Simulation summary

Formula	System	Functional	Remark	Result
a free-standing (101) film of 5 cation layers cut from tetragonal (P42/nmc) ZrO2	indexed on a 3.6 × 3.6 × 5.2 Å cell, with 4 × (O replaced by NH) on each face per 45 Å² cell	r2SCAN+rVV10	not checked against measurements; sensitive to the arrangement of H	magnitude of the difference between its faces' vacuum levels 0.01 eV; change in ionisation energy from the bare film (from the bulk band edge, mean of both faces) -1.61 eV
a free-standing (111) film of 5 cation layers cut from monoclinic (P21/c) Hf0.5Zr0.5O2	Hf and Zr in alternate planes, with 3 NH3 taken up on each face per 49 Å² cell	r2SCAN on r2SCAN+rVV10 geometries	not checked against measurements; sensitive to the arrangement of H	magnitude of the difference between its faces' vacuum levels 0.60 eV
a free-standing (01-12) film of 8 cation layers cut from α (corundum, R-3c) Ga2O3	indexed on a 5.0 × 5.0 × 13.4 Å cell, with 1 HF taken up on each face per 27 Å² cell	r2SCAN on r2SCAN+rVV10 geometries	not checked against measurements; sensitive to the arrangement of H	magnitude of the difference between its faces' vacuum levels 0.00 eV
a free-standing (111) film of 5 cation layers cut from monoclinic (P21/c) HfO2	with 4 HF taken up on each face per 49 Å² cell	PBEsol on r2SCAN+rVV10 geometries	not checked against measurements; sensitive to the arrangement of H	magnitude of the difference between its faces' vacuum levels 0.00 eV
a free-standing (110) film of 4 cation layers cut from rutile (P42/mnm) TiO2	2×1 cell, with 2 HF taken up on each face per 38 Å² cell	LDA on r2SCAN+rVV10 geometries	not checked against measurements; sensitive to the arrangement of H	magnitude of the difference between its faces' vacuum levels 0.00 eV